DFT results

crystal, space group, system, method, calculated Eg^dir [eV]
(11-20)-oriented ordered Mg0.5Cd0.5S0.75Te0.25 surface, R3m, 8.4 Å film, HSE06, 2.611
(1 1 1)-oriented Na2PdH6 surface, Fm-3m, 4.2 Å film, HSE12s, 4.942